Calculated properties

When an O atom (bonded to 1 In, 1 Ga and 2 Zn; 2.93 Å from the defect) at interstitial H (charge -1; as a hydroxyl; nearest metals Ga at 2.4 Å, Zn at 2.5 Å, In at 3.1 Å, Ga at 3.4 Å and Zn at 3.6 Å) in amorphous InGaZnO4 of low density (5.53 g/cm³) is calculated with r2SCAN (remark: not checked against measurements; a learned potential made the glass; metals trap two of the electrons, and in HSE06 such forms are almost never as stable as charge +1; includes a lasting rearrangement of the glass; without the cell's charged background, about 0.2 eV higher per unit of positive charge; with the core hole its sign may differ), the initial-state ΔBE(O 1s) vs. the O mean in the defect-free film is -0.26 eV and the initial-state O 1s core-level binding energy shift relative to the same atom in the defect-free structure is 0.11 eV.